DFT results

When the reaction CH3(g) + H* → CH4(g) (abstraction by a radical) at a surface Ge atom on H/Ge(111) (1.25 nm² surface cell) is calculated with r2SCAN+rVV10, the zero-point energy correction to the adsorption energy before reaction is 0.04 eV and the ZPE(separated products) − ZPE(separated reactants) is 0.20 eV. We ran r2SCAN+rVV10 on the reaction (O)2Zr(NMe2)2* + H2O → (O)2Zr(NMe2)(OH)* + HNMe2 (co-reactant's ligand exchange; following O-H* + Zr(NMe2)4 → O-Zr(NMe2)3* + HNMe2 and then O-H* + O-Zr(NMe2)3* → (O)2Zr(NMe2)2* + HNMe2; the grafted Zr is bonded to two O and one OH of the surface) on non-crystalline SiO<sub>2</sub> bearing 4.1 surface OH groups per nm² (1.45 nm² supercell) (remark: includes a rearrangement of the surface; one patch of a glass that a learned potential made) and found that its zero-point energy correction to the adsorption energy before reaction is 0.12 eV. When the etch step (*Si)2SiBr2 + Cl(g) → (*Si)SiBr2Cl + *Si• (Cl• breaking the Si-Si back bond; once the site has reacted with 1 Br2) on dimer-reconstructed Si(100)-(2×1) surface with each dimer atom capped by one Br (1.18 nm² surface cell) is calculated with r2SCAN+rVV10 (remark: includes the strain of a crowded layer; one ligand starts as a bridge to another atom; without the halogen atom's spin-orbit coupling), the zero-point correction to the adsorption energy before reaction is 0.01 eV.